Compound  Space group  System  Method  Remark  Quadrupole coupling eQVzz/h of ¹¹⁵In [MHz]  Net spin on the atom (in its Voronoi cell) [electrons]
bixbyite In2O3  Ia-3, no. 206  Mn_In, charge 0, spin 2, on the In site with 6 O at a mean 2.19 Å, about C2 symmetry, nucleus: In with 6 O at 2.16 to 2.24 Å, 3.75 Å from the atom with the most spin, mean of 2 alike  PBEsol on HSE06 geometries  -  154  0.004
monoclinic InGaZnO4  P2/m, no. 10  V_Zn-Sn_Ga pair, Ga and Zn ordered in rows, charge 0, spin 1/2, about C1 symmetry, nucleus: In with 6 O at 2.13 to 2.22 Å, 2.22 Å from the atom with the most spin, the higher in isotropic coupling's size of 2 such  r2SCAN on HSE06 geometries  this charge is never the stable one  186  -0.005